According to rVV10, CoFe₂NiPd₂ (P4mm, no. 99) has a net magnetization of 1.46 μB per atom.

At the PET-MAD-S 1.6 (machine-learned potential) level, D022 Pt₃Ta (I4/mmm, no. 139) shows a lowest Γ-point phonon frequency excluding acoustic modes (imaginary reported as negative) of 110.3 cm⁻¹.

At the r2SCAN+D3(BJ) level, CaHe2TiF6 (Fm-3m) shows a volume per atom of 13.9 Å3/atom.

At the DFT (r2SCAN) level, InAl2P2N (Imm2) shows a heat of formation of -0.69 eV per atom.

According to DFT-LDA, Au₂C₂N₂OS (Pm, no. 6) (remark: doubtful: it relaxed to a cell whose proportions differ from the given one's by over 8%) has a volume per atom of 16.0 Å3/atom.

According to DFT (PBEsol), GeMoO₂ (C2/m, no. 12) (under biaxial strain of -1% in the (010) plane) has a lowest Γ-point phonon frequency excluding acoustic modes (imaginary reported as negative) of 72.35 cm⁻¹.

According to DFT (PBEsol), AcKSeTe (R3m, no. 160) has a volume per atom of 36.6 Å3/atom.

At the PET-MAD-S 1.6 (machine-learned potential) level, LaSeTeY (R3m, no. 160) (remark: without LO-TO splitting) shows a top zone-centre optical mode of 181 cm⁻¹.

According to HISS, CuRhScZr (F4̄3m, no. 216) (under biaxial strain of +1.5% in the (001) plane) has a volume per atom of 17.5 Å3/atom.

According to SCAN, MoNbRhTa (P4mm, no. 99) has a heat of formation of -0.32 eV per atom.

According to DFT (r2SCAN), N₆Zn (C2, no. 5) (+3% strain applied along the [100] axis) has a static relative permittivity of 5.0.

At the vdW-DF level, ZrSi2C3 (Imm2) (-1.5% uniaxial strain along [010]) shows a volume per atom of 12.7 Å3/atom.

According to DFT (PBEsol), RaS₂ (C2/c, no. 15) (under biaxial strain of -0.8% in the (001) plane) has a lowest Γ-point phonon frequency excluding acoustic modes (imaginary reported as negative) of 50.36 cm⁻¹.

According to PET-OMAD-S (machine-learned potential), ordered Ga₀.₂₅Al₀.₇₅As (I4̄2m, no. 121) has a C44 of 48.25 GPa, a VRH Poisson's ratio of 0.267, a Vickers hardness predicted by an empirical model of 5.538 GPa, a polycrystalline longitudinal sound velocity of 5.311 km s⁻¹, a S-wave velocity of the polycrystalline material of 2.996 km s⁻¹ and a Debye temperature derived from elastic moduli of 349.5 K.

According to hybrid DFT (HSE06), ordered Mg₀.₅Hg₀.₅I (P6₃/mmc, no. 194) has a computed smallest direct gap of 3.618 eV.

According to DFT (PBEsol), Al₂N₆Sc₃Y (P3̄m1, no. 164) has a Hill-averaged shear modulus GH of 139.3 GPa, a VRH-averaged elastic modulus E of 343.0 GPa, a C11 of 405.6 GPa, a C12 of 128.7 GPa, a C13 of 97.40 GPa and a C33 of 458.1 GPa.

According to DFT (r2SCAN), Cd₂InNaSSe₃ (Cm, no. 8) has a volume per atom of 28.7 Å3/atom.

At the HISS level, ordered MnRu₂Al₁.₅In₁.₅ (I4/mmm, no. 139) (lattice parameters set to Mn₂Fe₄Al₃In₃ values) shows a computed bandgap energy of 0.00 eV.

According to DFT (r2SCAN), GaY₅ (P4/mmm, no. 123) (remark: doubtful) has a c-axis unscreened plasma energy of 2.508 eV.

At the MACE-MPA-0 (machine-learned potential) level, HI₂K (I4/mcm, no. 140) shows a heat of formation of -0.89 eV per atom.

At the DFT-LDA level, CsNbCl6 (R-3) (remark: doubtful) shows an average electron effective mass of 1.33 mₑ.

At the DFT (r2SCAN) level, GeSe₄Zn₂ (I4̄2m, no. 121) shows a volume per atom of 24.5 Å3/atom.

At the DFT (PBEsol) level, BaPb₃S₆Zn₂ (C2/m, no. 12) (remark: doubtful) shows a directionally averaged hole effective mass (harmonic mean) of 0.382 mₑ.

At the hybrid DFT (HSE06) level, AuH₂K (R3̄m, no. 166) shows a computed bandgap energy of 4.11 eV.

At the hybrid DFT (HSE06) level, AcAg₂BSSe₃ (P1, no. 1) shows a lowest Γ-point phonon frequency excluding acoustic modes (imaginary reported as negative) of 16.63 cm⁻¹.

According to r2SCAN+SOC, ordered CsCl₀.₂₅Br₀.₇₅ (Pm3̄m, no. 221) (lattice parameters set to Fr₄ClBr₃ values) has a computed smallest direct gap of 4.699 eV.

At the hybrid DFT (HSE06) level, ordered In₀.₅Al₀.₅N (P3m1, no. 156) shows a computed bandgap energy of 2.10 eV. Measurements on In0.5Al0.5N (alloy, wurtzite, P63mc) find an optical gap of 2.56 eV (film, sputtered on sapphire, degenerate n-type 10^20-10^21 cm-3, Burstein-Moss shifted).

At the DFT-LDA level, ordered ZnSe₀.₂Te₀.₈ (I4̄, no. 82) shows a volume per atom of 25.9 Å3/atom.

According to MACE-MPA-0 (machine-learned potential), CuPd₂ (I4/mmm, no. 139) has a lowest Γ-point phonon frequency excluding acoustic modes (imaginary reported as negative) of 116.4 cm⁻¹.

According to CHGNet 0.3.0 (machine-learned potential), SiGe (Pmma) has an energy relative to zinc blende of 6.05 meV atom⁻¹.

At the PET-OMat-S (machine-learned potential) level, AsGeV (I4mm, no. 107) shows a heat of formation of -0.18 eV per atom.

At the DFT (r2SCAN) level, Ta2WMoC2 (Pm) shows a volume per atom of 13.1 Å3/atom.